WC gives CsPbInCl6 [#149] (remark: doubtful) a harmonic mean of the directional hole effective masses of 7.013 m_e.
HSE06 hybrid DFT gives Sc5Co4In [#123] a calculated Eg of 0.00 eV.
r2SCAN meta-GGA predicts that MgPb2SnTe3S [Pm] has a ρ of 6.567 g/cm³, a mean nearest-neighbor separation of 2.875 Å, an a-axis length of 7.714 Å, a b lattice parameter of 4.343 Å, a cell parameter along the c axis of 7.859 Å and an interaxial angle β in the conventional cell of 111.0 °.
SevenNet-0 (machine-learned potential) predicts that Ta7Co [Pm-3] has a cell volume per atom of 17.6 Å^3/atom.
r2SCAN meta-GGA predicts that Pt4Cu2InGa [#139] has a cell volume per atom of 14.8 Å^3/atom.
HSE06+D3 gives C16H22Br6F2N2Si [#2] a ρ of 2.200 g/cm³, a mean nearest-neighbor separation of 1.300 Å, an a-axis length of 7.230 Å, a b lattice parameter of 8.112 Å, a cell parameter along the c axis of 10.91 Å and a mean bond length between the Si site and its 6 nearest neighbours of 2.404 Å.
BLYP gives BaAgPO4 [I-4] an electron effective mass m* of 0.58 m_e.
r2SCAN meta-GGA predicts that CaZrPb2O6 [#99] has a cell volume per atom of 14.9 Å^3/atom.
optB88-vdW predicts that TaW3Se8 [#25] (under biaxial strain of +1.6% in the (010) plane) has a density of electronic states g(E) within roughly 0.4 eV on either side of the Fermi level of 0.287 states/eV per atom.
r²SCAN+D3(BJ) gives C4H4I2CdN2 [#15] a low-frequency dielectric constant of 5.7.
DFT (PBEsol) predicts that VReFe4 [#216] (under biaxial strain of -1% in the (001) plane) has a ρ of 11.41 g/cm³, a mean nearest-neighbor separation of 2.391 Å, a shortest Re–neighbor distance in the first coordination shell of 2.663 Å, a maximum first-shell Re–neighbour separation r_max of 2.793 Å and a strain perpendicular to the (001) plane of 0.942 %.
DFT (PBEsol) gives CoNi2 [C2/m] (-1% uniaxial strain along [010]) an a-axis length of 7.746 Å, a b lattice parameter of 3.424 Å, a cell parameter along the c axis of 4.912 Å, a ρ of 9.445 g/cm³, a mean nearest-neighbor separation of 2.423 Å and a shortest Ni–neighbor distance in the first coordination shell of 2.420 Å.